Calculations on the (202̄1) surface of intermetallic Sc₃Tc in P6₃/mmc with r²SCAN yield a vacuum work function of 3.3 eV.

With r²SCAN+rVV10, we obtain for the (013) surface of Zr₃BeP₂ (zirconium beryllium phosphide) in Pnma a vacuum work function of 3.9 eV.

With r²SCAN+rVV10, we obtain for vacancy-ordered double perovskite rubidium hexabromopalladate a modulus of rigidity of 10 GPa and a Young modulus of 25 GPa.

With r²SCAN+rVV10, we obtain for the (331) surface of Cd₈Te₇Se in F4̄3m a surface energy per unit area of 0.5 J/m2.

Calculations on Ba₃Ti₂O₇ (barium titanium oxide) in I4/mmm (no spin) with r²SCAN yield a heat of formation of -3.3 eV atom⁻¹.

With HSE, we obtain for KGaSb4 in Pnma a theoretical minimum direct band gap of 0.77 eV and a theoretical E_gap with SO coupling of 0.68 eV.

Calculations on Sc₂MoO₆ (scandium molybdenum oxide) in P4₂/mnm with r²SCAN+rVV10 yield a bulk modulus K of 201 GPa.

Calculations on interstitial Cl in Hf3ZrN4 in P63/mmc with r²SCAN (remark: with one N atom pushed out of its site) yield a lattice volume expansion due to a single chlorine interstitial of 22.9 Å^3.

Calculations on intermetallic Zr₂Ru in P4/mmm with r²SCAN, harmonic yield a min. optical phonon freq. at Γ (DFT-r2SCAN, neg. if imag.) of 80 cm^-1, a highest zone-centre mode frequency from r²SCAN, neglecting LO–TO splitting of 250 cm^-1, a lowest r2SCAN phonon frequency at zone-boundary points q = G/2 (negative if imaginary) of 43 cm^-1, a most negative vibrational frequency with the r2SCAN meta-GGA (0 if all frequencies are real) of 0 cm^-1, an ω_max (r2SCAN) of 255 cm^-1 and a first moment of the normalized r2SCAN phonon density of states of 157 cm^-1.

Calculations on the (110) surface of Na₂PdF₅ (sodium palladium fluoride) in C2/m with HSE06, as a correction to r²SCAN+rVV10 (remark: about 0.3 eV less on a face of like energy) yield an ionization energy (HSE06) of 7.59 eV.

With r²SCAN, we obtain for CaIn₂S₄ (calcium indium sulfide) in Imma a volumetric mass density of 3.90 g/cm³, a ΔE vs. competing phases of 45 meV atom⁻¹ and a crystal binding energy relative to isolated atoms of 3.87 eV atom⁻¹. In experiments on CaIn2S4 (spinel, Fd-3m), the density is 4.198 g/cm³ (X-ray density).

With r²SCAN+rVV10, we obtain for LiScBr₄ (lithium scandium bromide) in P2/m an average volume per atom of 27 Å³ per atom.

With r²SCAN, we obtain for W₁₅RhC₁₆ (tungsten rhodium carbide) in Fmm2 a volumetric mass density of 15.24 g/cm³, a ΔE vs. competing phases of 71 meV atom⁻¹, a crystal binding energy relative to isolated atoms of 7.81 eV atom⁻¹ and an electronic DOS g(EF) of 0.16 per eV per atom.

With r²SCAN+rVV10, we obtain for the (301) surface of La₃In₄Ge (lanthanum indium germanide) in I4/mcm a surface energy per unit area of 1.1 J/m2.

Calculations on intermetallic Co₂Sn₃ in C2/c with r²SCAN yield a bulk modulus K of 91 GPa.

Calculations on a neutral Ir vacancy in IrS2 in Pnma with r²SCAN yield a ΔM_tot per vacancy of 1.72 μ_B.

Calculations on ScAl₂Ge (scandium aluminum germanide) in I4/mmm with r²SCAN+rVV10 yield an average volume per atom of 17 Å³ per atom.

Calculations on the (102) surface of intermetallic Sc₂OsAl in P4/mmm with r²SCAN+rVV10 yield a surface energy per unit area of 2.0 J/m2.

Calculations on Sc₂TiO₅ (scandium titanium oxide) in Cmc2₁ with r²SCAN+U yield a total magnetic moment per atom of 0.0 Bohr magnetons per atom.

Calculations on CuPtS₂ (copper platinum sulfide) in Pmna with r²SCAN yield a heat of formation of -0.4 eV atom⁻¹.

Calculations on Nb₂VC₂ (niobium vanadium carbide) in R3̄m with r²SCAN yield a volumetric mass density of 7.20 g/cm³, a ΔE vs. competing phases of 86 meV atom⁻¹, a crystal binding energy relative to isolated atoms of 7.09 eV atom⁻¹ and an electronic DOS g(EF) of 0.38 per eV per atom.

With r²SCAN, we obtain for NbO₂ (niobium dioxide) in P2₁/c an electronic part of the relative permittivity at the r²SCAN level of 10.69. In the lab, NbO2 (low-temperature phase (distorted rutile), I41/a) shows an electronic permittivity of 7.2 (in the basal plane, 298 K, IR reflectance oscillator fit).

Calculations on the (101) surface of ScRhSb in Pnma with RPBE yield a hydrogen adsorption energy calculated with the RPBE functional of -0.23 eV.

Calculations on HfTaN (hafnium tantalum nitride) in P3m1 with r²SCAN yield a mean surface energy of the equilibrium morphology of 2.294 J/m2, a fraction of the Wulff shape covered by the predominant {hkl} family of 77 %, a Wulff shape flatness of 1, an elongation ratio of the Wulff shape of 1.15, a particle sphericity from the Wulff construction of 0.88 and an energy of formation of a 5 nm nanocrystal of -0.925 eV atom⁻¹.

With r²SCAN+rVV10, we obtain for MnW₁₇Se₃₆ (manganese tungsten selenide) in Amm2 a heat of formation of -0.6 eV atom⁻¹.

With r²SCAN+rVV10, we obtain for Nb3W(PO4)6 in R3 a total magnetic moment per atom of 0.1 Bohr magnetons per atom.

With DD-RSH-CAM with spin-orbit coupling, we obtain for SrI₂ (strontium iodide) in Pbca a theoretical band-gap energy of 5.7 eV.

Calculations on the V_Ca[0] defect in CaMg₂N₂ (calcium magnesium nitride) in P3̄m1 (Ca-rich) with r²SCAN yield an E_form of 5.4 eV.

With GGA-PBEsol, we obtain for the (001) surface of MoSi (molybdenum silicide) in P4/nmm a surface energy per unit area of 2.4 J/m2.

With HSE, we obtain for AlSe (aluminum monoselenide) in R3m a theoretical minimum direct band gap of 2.84 eV and a theoretical E_gap with SO coupling of 1.79 eV.

Calculations on the (100) surface of RhSbSe in P2₁3 with r²SCAN yield a surface energy per unit area of 1.0 J/m2.

With r²SCAN, we obtain for intermetallic Y₂Pd₅Cu₅ in Pmmm an average volume per atom of 16 Å³ per atom.